Crystal & Symmetry & measured & Theory & Remark & Energy of formation [eV/atom] \\
\hline
Na2YAuBr6 & Fm-3m & - & DFT-PBE & - & -1.28 \\
baddeleyite-type hafnium dioxide & - & formation enthalpy = -1113 kJ/mol (monoclinic, 298 K) & DFT-PBE & - & -3.48 \\
HfSnO4 & P-4m2, No. 115 & - & rev-vdW-DF2 & - & -2.72 \\
ZrPtSi2 & Pmma, No. 51 & - & DFT-PBE & - & -0.68 \\
Zn5S3Te2 & I-4m2, No. 119 & - & PET-OMat-S (machine-learned potential) & - & -0.63 \\
niobium(IV) oxide & I41/amd, No. 141 & NbO2 (I41/a): formation enthalpy = -799.3 kJ/mol (298 K) & WC & - & -2.74 \\
MnFe2CoB2 & Cm, No. 8 & - & PET-OMat-S (machine-learned potential) & - & -0.30 \\
Ba2SbVO6 & P4/mmm, No. 123 & - & DFT (LDA) & doubtful: it includes the strain energy of another functional's geometry & -2.68 \\
SnGeSiS6 & Cc & - & DFT-r2SCAN & - & -0.50 \\
TiTaAl2 & Pmmm & - & DFT-PBEsol & - & -0.33 \\
Mn2Au & Cmcm, No. 63 & - & DFT-PBEsol & - & 0.18 \\
Ag9InSn2 & P2, No. 3 & - & DFT-PBEsol & - & -0.03 \\
InYAlN3 & P21 & - & DFT-PBE & - & -1.07 \\
WMoTe4 & P-3m1, No. 164 & - & rev-vdW-DF2 & - & -0.15 \\
fluorite titania & Fm-3m, No. 225 & TiO2 (phase not stated): formation enthalpy = -944 kJ/mol (298 K) & revPBE & doubtful: it includes the strain energy of another functional's geometry & -2.55 \\
CsKAgInCl6 & P4/nmm, No. 129 & - & WC & doubtful: it includes the strain energy of another functional's geometry & -1.40 \\
Cr2Ti4O11 & C2/m, No. 12 & - & PBE+U & - & -2.97 \\
RbFePBr & Cc, No. 9 & - & DFT-r2SCAN & doubtful: it includes the strain energy of another functional's geometry & -0.48 \\
Hf3SnO8 & Pm-3m, No. 221 & - & MACE-MPA-0 (machine-learned potential) & - & -3.13 \\
SrAl2ZrO6 & R32, No. 155 & - & rSCAN & doubtful: it includes the strain energy of another functional's geometry & -3.36 \\
TiSiC2 & P3m1, No. 156 & - & DFT-PBE & - & -0.17 \\
Hf2Ti2Si3Ge & Pm, No. 6 & - & PET-MAD-S 1.6 (machine-learned potential) & - & -0.77 \\
Pb2ZrHfO6 & I4mm, No. 107 & - & DFT-PBEsol & - & -2.61 \\
MnFeTe2 & P-3m1 & - & DFT-PBE & - & -0.02 \\
palmierite-type Ba3Nb2O8 & R-3m & - & DFT-r2SCAN & doubtful: it includes the strain energy of another functional's geometry & -3.21 \\
PbSi3C2Ge2 & P3m1, No. 156 & - & rVV10 & - & 0.23 \\
Fe6PtPd & P4/mmm, No. 123 & - & DFT-PBEsol & - & 0.04 \\
Cu2NiAg & F-43m & - & DFT-PBE & - & 0.16 \\
Mo2WSe9 & P-3m1, No. 164 & - & DFT-PBEsol & - & 0.20 \\
Li2NbBiO6 & R-3, No. 148 & - & WC & doubtful: it includes the strain energy of another functional's geometry & -1.92 \\
AgInBi2 & Immm & - & MACE-MPA-0 (machine-learned potential) & doubtful: it relaxed to a cell whose proportions differ from the given one's by over 8% & 0.09 \\
SnSiC2 & P3m1, No. 156 & - & SCAN & doubtful: it includes the strain energy of another functional's geometry & 0.99 \\